Simulation summary

- Fe3PdNi12 (P4/mmm): EAM (force field) average volume per atom 11.3 Å³/atom
- Sc6Bi2P (P-62m): LDA mean density of states in a window of roughly ±0.2 eV centred on E_F 1.416 states/eV per atom